PBEsol ΔSCF on r2SCAN+rVV10 geometries run on bare monoclinic-phase HfO2 (001) substrate, Cl atom (bonded to Al, and to 2 Hf of the surface; Cl-Al 2.26 Å, Cl-surface Hf 2.63 to 3.06 Å) of intact adsorbed AlCl3, adsorbed at an areal density of 0.95/nm² (remark: not checked against measurements; the surface is metastable, as it has a lower form; at best metastable, as a reacted form is lower) finished: Cl 2p3/2 core-level shift (CLS) from the line of Cl bound to Al in gas-phase AlCl3 = -1.93 eV
HSE06 ΔSCF on r2SCAN+rVV10 geometries run on adsorbate-free Ge(100) with buckled Ge-Ge dimers in a p(2×2) arrangement, Cl atom (in Cl3Ti; bonded to Ti; Cl-Ti 2.17 Å) of the adsorbed product of the step TiCl4 → TiCl3* + Cl*, adsorbed at an areal density of 0.78/nm² (remark: not checked against measurements; the product may have lower forms; less sure, as electrons probably drifted into a level that the hole pulls down) finished: Cl 2p3/2 core-level shift (CLS) from the line of Cl bound to Ti in gas-phase TiCl4 = -2.56 eV
RPBE ΔSCF on r2SCAN+rVV10 geometries run on pristine Ta(110), Cl atom (in Cl3Hf; bonded to Hf, and to 3 Ta of the surface; one of 2 alike) of the adsorbed product of the step HfCl4 → HfCl3* + Cl*, adsorbed at an areal density of 0.81/nm² (remark: not checked against measurements; the product may have lower forms) finished: ΔBE(Cl 2p3/2) vs. Cl bonded to Hf in HfCl4(g) (adsorbate-free surface work function Φ added) = -1.09 eV
HSE06 ΔSCF on r2SCAN+rVV10 geometries run on bare monoclinic-phase ZrO2 (001) substrate, Cl atom (in ClMoO2; bonded to Mo) of reacted MoO2Cl2 (split into ClMoO2 (on O and Zr) and Cl (on Zr)), adsorbed at an areal density of 0.93/nm² (remark: not checked against measurements; the surface is metastable, as it has a lower form; other products may be lower) finished: Cl 2p3/2 core-level shift (CLS) from the line of Cl bound to Mo in gas-phase MoO2Cl2 = -1.68 eV
r2SCAN ΔSCF on r2SCAN+rVV10 geometries run on pristine GaN (10-10) facet, Cl atom (bonded to Ta, and to Ga of the surface; one of 4 alike) of intact adsorbed TaCl5, adsorbed at an areal density of 1.01/nm² (remark: not checked against measurements; partly dissociated, with a bond stretched by over 18%) finished: core-level Cl 2p3/2 binding-energy shift relative to Cl bonded to Ta in gaseous TaCl5, a mean over 5 such atoms = -1.90 eV, ΔBE_i(Cl 2p3/2) vs. gas-phase TaCl5 (Cl bonded to Ta), mean over 5 such atoms = -0.46 eV, final-state (screening) contribution to the Cl 2p3/2 binding-energy shift relative to Cl bonded to Ta in gaseous TaCl5, averaged over 5 such atoms = -1.44 eV
HSE06 ΔSCF on r2SCAN+rVV10 geometries run on hydroxylated (0001) surface of α-Al2O3 with a bridging OH density of 15.3 nm⁻², Cl atom (in Cl4Si2; bonded to Si; accepting an H bond from O; one of 3 alike) of the adsorbed product of the step O-H* + O-Si(SiCl3)Cl2* → (O)2Si(SiCl3)Cl* + HCl (earlier: Si2Cl6 binds at O-H and loses Cl as HCl; SiCl3 = trichlorosilyl), adsorbed at an areal density of 0.73/nm² (remark: not checked against measurements; the product may have lower forms) finished: Cl 2p3/2 core-level shift (CLS) from the line of Cl bound to Si in gas-phase Si2Cl6 = -2.09 eV
r2SCAN ΔSCF on r2SCAN+rVV10 geometries run on CoSi2(111) without adsorbates, its outer trilayer consisting of one Co plane between two Si planes, Cl atom (in Cl2MoO; bonded to Mo) of reacted MoOCl4 (split into Cl2MoO (on Co and Si), Cl (on Si) and Cl (on Co and Si)), adsorbed at an areal density of 0.91/nm² (remark: not checked against measurements; other products may be lower) finished: ΔBE(Cl 2p3/2) vs. Cl bonded to Mo in MoOCl4(g) (adsorbate-free surface work function Φ added) = -2.77 eV, Cl 2p3/2 BE shift, initial-state part (adsorbate-free surface WF added, reference: Cl bonded to Mo in gas-phase MoOCl4) = -0.66 eV, Cl 2p3/2 BE shift due to final-state effects, referenced to Cl bound to Mo in MoOCl4 vapor (WF of the adsorbate-free surface added to the BE) = -2.11 eV
RPBE ΔSCF on r2SCAN+rVV10 geometries run on bare Al(111), Cl atom (bonded to Al of the surface) of the adsorbed product of the step SiCl4 → SiCl3* + Cl*, coverage 0.91 per nm² (remark: not checked against measurements; the product may have lower forms) finished: ΔBE(Cl 2p3/2) vs. Cl bonded to Si in SiCl4(g) (adsorbate-free surface work function Φ added) = -4.59 eV
HSE06 ΔSCF on r2SCAN+rVV10 geometries run on bare β-Ga2O3(010), Cl atom (bonded to 2 Ga of the surface) of reacted HfCl4 (split into Cl3Hf (on Ga and O) and Cl (on Ga)), coverage 0.73 per nm² (remark: not checked against measurements; the surface is metastable, as it has a lower form; other products may be lower) finished: Cl 2p3/2 core-level shift (CLS) from the line of Cl bound to Hf in gas-phase HfCl4 = -0.47 eV
PBEsol ΔSCF on r2SCAN+rVV10 geometries run on pristine GaAs (110) facet, Cl atom (bonded to Zr; one of 2 alike) of intact adsorbed ZrCl4, adsorbed at an areal density of 0.74/nm² (remark: not checked against measurements) finished: Cl 2p3/2 core-level shift (CLS) from the line of Cl bound to Zr in gas-phase ZrCl4 = -2.31 eV
RPBE ΔSCF on r2SCAN+rVV10 geometries run on Ru(0001), with a quarter layer of O in hcp hollows (2×2), Cl atom (in Cl3Si; bonded to Si, and to Ru of the surface; one of 4 alike) of the adsorbed product of the step Si2Cl6 → SiCl3* + SiCl3* (SiCl3 = trichlorosilyl), coverage 0.99 per nm² (remark: not checked against measurements; the product may have lower forms) finished: ΔBE(Cl 2p3/2) vs. Cl bonded to Si in Si2Cl6(g) (adsorbate-free surface work function Φ added) = -1.93 eV
PBEsol ΔSCF on r2SCAN+rVV10 geometries run on bare C54-TiSi2(001), Cl atom (bonded to Mo, and to Ti of the surface; one of 4 alike) of intact adsorbed MoCl5, coverage 0.64 per nm² (remark: not checked against measurements; the thin slab distorts; the surface is metastable, as it has a lower form; at best metastable, as a reacted form is lower) finished: ΔBE(Cl 2p3/2) vs. Cl bonded to H in HCl(g) (adsorbate-free surface work function Φ added) = -4.91 eV
r2SCAN ΔSCF on r2SCAN+rVV10 geometries run on In2O3(111) (bixbyite, clean surface), Cl atom (bonded to 2 In of the surface) of reacted Cl2 (split into Cl (on O) and Cl (on In)), adsorbed at an areal density of 0.56/nm² (remark: not checked against measurements; other products may be lower) finished: Cl 2p3/2 binding energy minus that of Cl bonded to Cl in gaseous Cl2 = -4.39 eV, initial-state component of the Cl 2p3/2 binding-energy shift with respect to Cl bonded to one other Cl in the free Cl2 molecule = -2.07 eV, final-state relaxation contribution to the Cl 2p3/2 chemical shift referenced to Cl bonded to Cl in the free Cl2 molecule = -2.32 eV
r2SCAN ΔSCF on r2SCAN+rVV10 geometries run on pristine Rh(111), Cl atom (bonded to Si, and to Rh of the surface; one of 2 alike) of intact adsorbed SiMeCl3, adsorbed at an areal density of 1.01/nm² (remark: not checked against measurements; at best metastable, as a reacted form is lower) finished: core-level Cl 2p3/2 binding-energy shift (relative to Cl bonded to Si in gaseous SiMeCl3, after adding the adsorbate-free surface's work function) = -0.90 eV, initial-state part of the Cl 2p3/2 shift (relative to Cl bonded to Si in gaseous SiMeCl3, after adding the adsorbate-free surface's work function) = 1.59 eV, final-state (screening) part of the Cl 2p3/2 shift (relative to Cl bonded to Si in gaseous SiMeCl3, after adding the adsorbate-free surface's work function) = -2.49 eV
PBEsol ΔSCF on r2SCAN+rVV10 geometries run on bare cubic TaN(100), distorted, Cl atom (bonded to Si, and to Ta of the surface; one of 3 alike) of intact adsorbed SiHCl3, coverage 0.65 per nm² (remark: not checked against measurements; the thin slab distorts; the surface is metastable, as it has a lower form; partly dissociated, with a bond stretched by over 18%; the slab is probably too thin, so it may be 0.4 eV off; at best metastable, as a reacted form is lower) finished: ΔBE(Cl 2p3/2) vs. Cl bonded to Si in SiHCl3(g) (adsorbate-free surface work function Φ added) = -3.78 eV
RPBE ΔSCF on r2SCAN+rVV10 geometries run on pristine Ir(111), Cl atom (bonded to W) of intact adsorbed WCl5, adsorbed at an areal density of 0.98/nm² (remark: not checked against measurements; a charge-transfer final state, so the main line may lie higher) finished: ΔBE(Cl 2p3/2) vs. Cl bonded to H in HCl(g) (adsorbate-free surface work function Φ added) = -4.28 eV
PBEsol ΔSCF on r2SCAN+rVV10 geometries run on Mo(110)-(2×1) with 0.5 ML of O in threefold hollow sites, Cl atom (bonded to Ta; Cl-Ta 2.30 Å) of intact adsorbed TaCl5, adsorbed at an areal density of 0.89/nm² (remark: not checked against measurements; at best metastable, as a reacted form is lower; a charge-transfer final state, so the main line may lie higher) finished: ΔE_B(Cl 2p3/2) + Φ(adsorbate-free surface), relative to the average over 5 Cl bonded to Ta in gaseous TaCl5 = -2.08 eV
PBEsol ΔSCF on r2SCAN+rVV10 geometries run on pristine Cu2O (111) facet, Cl atom (in C3H7Cl2Si; bonded to Si) of reacted Si(nPr)Cl3 (split into C3H7Cl2Si (on Cu and O) and Cl (on Cu)), adsorbed at an areal density of 0.81/nm² (remark: not checked against measurements; another termination may be more stable; the surface is metastable, as it has a lower form; includes a rearrangement of the slab; other products may be lower) finished: Cl 2p3/2 core-level shift with respect to Cl bonded to Si in free Si(nPr)Cl3 = -0.85 eV
PBEsol ΔSCF on r2SCAN+rVV10 geometries run on hydroxylated anatase TiO2(001) surface (4.7 terminal OH/nm²), Cl atom (bonded to Si, and to Ti of the surface) of intact adsorbed SiH2Cl2, adsorbed at an areal density of 0.78/nm² (remark: not checked against measurements; the real surface's full reconstruction is left out; partly dissociated, with a bond stretched by over 18%) finished: Cl 2p3/2 core-level shift (CLS) from the line of Cl bound to Si in gas-phase SiH2Cl2 = -2.31 eV
r2SCAN ΔSCF on r2SCAN+rVV10 geometries run on α-cristobalite SiO2(101) with 2.4 OSiMe3 and 2.4 OH per nm², Cl atom (in Cl2Si; bonded to Si; one of 2 alike) of reacted SiCl2 (turned into CH3Cl2Si (with CH3 from the slab, on Si)), coverage 0.61 per nm² (remark: not checked against measurements; one of several forms of this termination; other products may be lower) finished: Cl 2p3/2 core-level shift (CLS) from the line of Cl bound to Si in gas-phase SiCl2 = -1.80 eV, initial-state contribution to the Cl 2p3/2 core-level shift relative to Cl bonded to Si in gas-phase SiCl2 = -0.90 eV, Cl 2p3/2 BE shift due to final-state effects, referenced to Cl bound to Si in SiCl2 vapor = -0.90 eV